crystal & symmetry & case & theory & result & experiment \\
\hline
orthorhombic PtCa & Cmcm & nonmagnetic calculation & r²SCAN & volumetric mass density 8.56 g/cm³; energy of cohesion 4.82 eV per atom; Fermi-level density of states 0.132 per eV per atom & - \\
KPb2Cl5 & P21/c & - & r2SCAN+rVV10 & volumetric mass density 4.87 g/cm³; decomposition energy ΔEd (compound minus competing phases) -13 meV/atom; energy of cohesion 3.40 eV per atom & density = 4.629 g/cm³ (monoclinic) \\
hexagonal ReNb2KSe6 & P-6 & - & r2SCAN+rVV10 & volumetric mass density 5.80 g/cm³; decomposition energy ΔEd (compound minus competing phases) -48 meV/atom; energy of cohesion 4.88 eV per atom & - \\
cubic Au3N & Pm-3m & - & r²SCAN & volumetric mass density 12.80 g/cm³; decomposition energy ΔEd (compound minus competing phases) 836 meV/atom; energy of cohesion 2.93 eV per atom & - \\
hexagonal HfTe & P-6m2 & - & r2SCAN+D4 & volumetric mass density 10.93 g/cm³; decomposition energy ΔEd (compound minus competing phases) 23 meV/atom; Fermi-level density of states 0.09 per eV per atom & - \\
trigonal BiSmO2S & P3m1 & - & r²SCAN & volumetric mass density 7.74 g/cm³; decomposition energy ΔEd (compound minus competing phases) 36 meV/atom & - \\
tetragonal AlMg2Si3 & P4/mmm & - & GGA-PBEsol & volumetric mass density 2.70 g/cm³; Fermi-level density of states 0.39 per eV per atom & - \\
RbCdAs3O6 & Ama2 & - & r²SCAN & volumetric mass density 4.30 g/cm³; decomposition energy ΔEd (compound minus competing phases) 41 meV/atom; energy of cohesion 3.89 eV per atom & - \\
perovskite-type Rh3ScB & - & - & r²SCAN & volumetric mass density 8.84 g/cm³; decomposition energy ΔEd (compound minus competing phases) -30 meV/atom; energy of cohesion 6.11 eV per atom; Fermi-level density of states 0.68 per eV per atom & - \\
SrCaCu2O4 & P4/mmm & - & vdW-DF-cx & volumetric mass density 5.39 g/cm³; decomposition energy ΔEd (compound minus competing phases) 6 meV/atom; Fermi-level density of states 0.17 per eV per atom & - \\
cubic AlIr2Sc & Fm-3m & - & r²SCAN & volumetric mass density 12.72 g/cm³; decomposition energy ΔEd (compound minus competing phases) -10 meV/atom; energy of cohesion 6.56 eV per atom; Fermi-level density of states 0.06 per eV per atom & - \\
tetragonal ordered CsSnI0.5Br2.5 & P4/mbm & - & r2SCAN+rVV10 & volumetric mass density 4.38 g/cm³; energy of cohesion 3.04 eV per atom & - \\